{"formula": "reduced-density amorphous InGaZnO4 (ρ = 5.53 g cm⁻³)", "case": "Ga atom (bonded to 5 O; 3.73 Å from the defect) at an O vacancy (charge 0; the missing O was bonded to 1 Ga and 3 Zn; nearest metals Zn at 1.7 Å, Ga at 1.8 Å, Zn at 2.2 Å, Zn at 3.3 Å and Zn at 3.5 Å)", "xc": "LAK on r2SCAN geometries", "remark": "such values missed their lab check; a learned potential made the glass", "⁷¹Ga C_Q [MHz]": -10.6}